With r2SCAN+rVV10 + spin-orbit coupling, we obtain for Ga on Se's site in free-standing monolayer 2H-WSe2 (remark: such values missed their lab check) a (-/2-) level relative to the valence band maximum of 2.07 eV, a (-/2-) level's depth below the conduction band minimum of -0.65 eV and a defect level ε(-1/-2) with respect to the vacuum level of -3.02 eV.
With hybrid DFT (HSE06), we obtain for a Si vacancy near the SiO2/Si0.75Ge0.25(001) interface (Si0.75Ge0.25 strained to Si) (2.0 Å from interface 2 on the Si0.75Ge0.25 side, site with 4 Si neighbors) (remark: one site in one model; the carrier is trapped on other atoms nearby) a spin-only total magnetic moment of the supercell, charge state +1 of 1 Bohr magnetons, a d(Si–Si), shortest across the vacancy in the +1 charge state of 2.32 Å and a Hirshfeld spin population of the most spin-polarized atom, Si, charge state +1 of 0.45 Bohr magnetons.
Calculations on the W interstitial (W_i) in sapphire (Al2O3) (most favourable atomic arrangement for each defect charge) with DD-r2SCAN (remark: the supercell may bias an open shell's anisotropy; not checked against measurements) yield a change in formation energy per unit tensile biaxial strain in the (001) plane for charge state +1 with the Fermi level at the valence band maximum of -413 meV/%, a strain sensitivity of the defect formation energy under [100] uniaxial tensile stress, signed minimum over orientations (q = +1, Fermi level at VBM) of -162 meV/% and a formation energy change per unit tensile strain under [100] uniaxial stress, highest value over orientations, q = +1, EF at the valence band maximum of -137 meV/%.
With rev-vdW-DF2, we obtain for SiH3N(CH3)2 adsorbed on Si-terminated IrSi(011) (axes b < a < c) (remark: this method missed its lab check on binding energies; a pose with a barely broken bond is lower; some starts fell apart, so it may be short-lived) a G_ads (harmonic), 10 Pa, 200 °C of -0.10 eV, a G_ads (harmonic), 10 Pa, 300 °C of 0.17 eV and a G_ads (harmonic), 10 Pa, 400 °C of 0.44 eV.
With RPBE//rev-vdW-DF2, we obtain for SiClI3 on Si-terminated HfSi(210) (b < c < a setting) (remark: the same calculation in rev-vdW-DF2 missed its lab check; an adsorbate has partly split; a pose with a barely broken bond is lower; some starts fell apart, so it may be short-lived) an E_ads (negative if bound) of -1.02 eV and a formation energy with HCl(g), SiH4(g), HI(g) and H2(g) as reference species of -3.42 eV.
With ωB97M-V//ωB97X-D3(BJ), we obtain for gaseous Cu(dmap) (name: (1-dimethylamino-2-propoxo)copper) (remark: not checked against measurements; the double hybrid and the other functionals disagree) a vertical ionization potential of 7.30 eV.
With ωB97M-V//ωB97X-D3(BJ), we obtain for the gas-phase dissociative ionization e⁻ + SnH2Ph → SnH2 + Ph⁺ + 2 e⁻ (remark: not checked against measurements) a thermochemical threshold at 0 K of 10.24 eV.
Calculations on the gas-phase ion-pair dissociation e⁻ + Si(O)H2 → SiH2⁺ + O⁻ + e⁻ with PBE0-D3(BJ)//ωB97X-D3(BJ) (remark: not checked against measurements) yield a thermochemical threshold at 0 K of 13.71 eV.
With optB88-vdW//r2SCAN+rVV10, we obtain for the reaction MoCl5 → MoCl4* + Cl* at a full inhibitor layer of p-toluidine (bound by toluidine → C7H8N* + ½ H2; 2.0 per nm²) on clean (110) surface of tungsten (surface cell area 1.48 nm²) (remark: not checked against measurements; the inhibitors move aside, over an unknown barrier) a transition-state energy relative to the separated reactants of 0.29 eV, a transition-state destabilization by the inhibitor (positive if raised), inhibited minus uninhibited surface at their respective best sites of 6.28 eV and a reaction energy before product desorption, relative to the separated reactants of -0.95 eV.
With RPBE + dilute-defect thermodynamics, we obtain for a vacancy on the Al sublattice (V_Al) in AuAl [P2_1/m] (the 2e Al site whose nearest neighbor is Au at 2.61 Å, cell with β = 92°) (remark: not checked against measurements) a low-temperature effective formation energy at exact stoichiometry of 0.77 eV.
Calculations on an O vacancy holding one H (charge 0; as H on metal; the missing O was bonded to 2 In and 2 Zn; nearest metals In at 1.9 Å, Zn at 2.0 Å, Zn at 2.2 Å, In at 2.7 Å and Zn at 3.5 Å) in amorphous InGaZnO_x (In/Ga/Zn molar ratio 1/1/2) with hybrid DFT (HSE06) (remark: not checked against measurements; a learned potential made the glass) yield an E(q) − [E(q+1) + E(q−1)]/2 (positive means charge state q is never stable) of 0.89 eV.
With hybrid DFT (HSE06), we obtain for the As–Zn complex (As_Si–Zn_Si) in Si (charge 0, spin 1/2, about Cs symmetry, nucleus: Si with 4 Si at 2.36 to 2.37 Å, 3.83 Å from the atom with the most spin, mean of 2 alike) (remark: the isotropic part lacks core polarization) a ²⁹Si isotropic hf coupling (Axx + Ayy + Azz)/3 of -12.1 MHz and a ²⁹Si anisotropic hyperfine parameter b (with A∥ = a + 2b) of -4.59 MHz.
With hybrid DFT (HSE06), we obtain for the Al–O complex (Al_La–O_i) in hexagonal La2O3 (most favourable atomic arrangement for each defect charge) (remark: the pair may not be bound; not checked against measurements) a hydrostatic strain-induced shift in formation energy for charge state q = 0 at ΔV/V = -1.5% of -36 meV, a hydrostatic strain-induced shift in formation energy for charge state q = 0 at ΔV/V = +1.5% of 22 meV, a ΔE_form (-2% biaxial strain, (001) plane, q = 0) of -448 meV, a ΔE_form (+2% biaxial strain, (001) plane, q = 0) of 295 meV, an E_form(ε = -1%) − E_form(ε = 0), uniaxial σ ∥ [100], q = 0, lowest-energy orientation of -73 meV and an E_form(ε = +1%) − E_form(ε = 0), uniaxial σ ∥ [100], q = 0, lowest-energy orientation of -50 meV.
Calculations on the gas-phase dissociative ionization e⁻ + SiCl2I → SiCl2⁺ + I + 2 e⁻ with PBE0-D3(BJ)//ωB97X-D3(BJ) (remark: not checked against measurements) yield a thermochemical threshold at 0 K of 11.08 eV.
Calculations on Al migration by the vacancy mechanism in MoC [P-6m2] (on Mo's site, paired with a vacancy of Mo) with DFT (r2SCAN) (remark: this method missed its lab check) yield an activation energy for diffusion with a frozen-in vacancy concentration of 2.05 eV.
Calculations on 1L-In2S3 (α-In2Se3 type) (at +1% biaxial strain, in a form that is polar, but stacked as AbBaC, on the polar form's lattice) with DFT (PBEsol) (remark: not checked against measurements) yield an energy relative to the polar phase of 5.25 meV per 5-atom cell.
Calculations on a Si DB (back bonds: 2 Ge, 1 Si) near the HfO2/SiO2/Si0.75Ge0.25(001) interface (Si0.75Ge0.25 pseudomorphic to Si) (0.6 Å into the Si0.75Ge0.25 from interface 4, the lower (001) face of Si0.75Ge0.25 against SiO2, total charge 0, reaction: Si-H + HF → Si-F + H2) with hybrid DFT (HSE06) (remark: one path at one site in one model; the products have a lower arrangement; not checked against measurements) yield an energy of the final configuration relative to an isolated uncharged passivated centre and one HF molecule in vacuum of -0.11 eV.
Calculations on H_i near the Si3N4/GaN interface, both polar faces of GaN (within amorphous Si3N4, 2.5 Å from interface 2, where it meets the (000-1) nitrogen face of GaN, attached to 1 N at charge +1 versus 1 Si at charge -1) with TASK (remark: one site in one model; the H stays a proton, with its electrons on the stack's own atoms; its depth differs with its charge; the same calculation in HSE06 missed its lab check) yield a U_eff = E(q+1) + E(q−1) − 2E(q) at q = 0 of -1.86 eV.
With PBEsol ΔSCF on r2SCAN+rVV10 geometries, we obtain for a C atom (in a molecule with no bond to the surface; bonded to 2 H and 2 C) of intact adsorbed (3-aminopropyl)triethoxysilane on OH-terminated α-cristobalite SiO2(101) bearing 4.9 single Si–OH groups per square nanometer (surface coverage 0.61 nm⁻²) (remark: its lab check passed, but had no case like this) a C 1s binding energy (referenced to the vacuum level of the adsorbate-free surface, calibrated to one measured line) of 290.66 eV.
With one-shot HSE06 on r2SCAN+rVV10 orbitals and geometries, we obtain for a vacuum-separated Hf0.5Zr0.5O2 (-101) slab containing 8 cation layers and constructed from the monoclinic structure (space group P21/c) (alternating Hf and Zr planes, 3 O adsorbed as peroxide on each surface per 35 Å² cell) (remark: this method missed its lab check; the k-mesh can miss a band edge) an ionization energy from the bulk VBM averaged over both surfaces of 9.20 eV.
Calculations on the reaction O-H* + WF6 → O-WF5* + HF (first ligand exchange) on hydroxylated wurtzite ZnO(0001) (5.6 bridging OH nm⁻²) (1.08 nm² supercell) with HSE06-D3(BJ)//r2SCAN+rVV10 (remark: not checked against measurements; the polar slab has an unscreened field) yield an energy change on going from the separated reactants to the separated products of -1.86 eV, a reaction energy ΔE, separated reactants → separated products, at the most favorable site found of -2.03 eV, an energy change from separated reactants to products still adsorbed on the surface of -2.56 eV and an E_des of the gaseous product of 0.70 eV.
Calculations on a Ga atom (with a share of the trapped electrons; neighbours O at 1.86, 1.88 and 1.97 Å; nearest metal In at 2.59 Å; 2.98 Å from the defect) at an O vacancy holding one H (charge -1; as H on metal; the missing O was bonded to 2 In and 1 Ga; nearest metals In at 2.0 Å, In at 2.3 Å, Ga at 2.4 Å, Ga at 3.0 Å and Zn at 3.5 Å) in amorphous InGaZnO_x (In/Ga/Zn molar ratio 3/1/2) with DFT (r2SCAN) (remark: not checked against measurements; a learned potential made the glass; metals trap two of the electrons, and in HSE06 such forms are almost never as stable as charge +1; without the cell's charged background, about 0.2 eV higher per unit of positive charge; with the core hole its sign may differ) yield an initial-state Ga 1s core-level shift (CLS) from the mean Ga binding energy in the defect-free film of 0.17 eV and a Ga 1s binding energy shift without final-state effects, relative to the same atom in the absence of the defect of -0.14 eV.
Calculations on TiN [Fm-3m] ([100] compression with full transverse and shear relaxation) with DFT (r2SCAN) yield a transverse strain perpendicular to the loading direction and to [010] at 0.8% compressive strain of 0.1 %, a transverse strain perpendicular to the loading direction and to [010] at 2% compressive strain of 0.4 %, a transverse strain perpendicular to the loading direction and to [010] at 4% compressive strain of 0.8 %, a transverse strain perpendicular to the loading direction and to [010] at 6% compressive strain of 1.3 %, a transverse strain perpendicular to the loading direction and to [010] at 8% compressive strain of 1.7 % and a transverse strain perpendicular to the loading direction and to [010] at 10% compressive strain of 2.3 %.
Calculations on the gas-phase reaction Al(CH3)ClI → AlClI + CH3 with a collision-limit estimate on PBE0-D3(BJ) with Lindemann falloff (remark: not checked against measurements) yield a decadic logarithm of the maximum rate coefficient in s⁻¹ at 300 °C in 100 Pa of N2 of -12.6.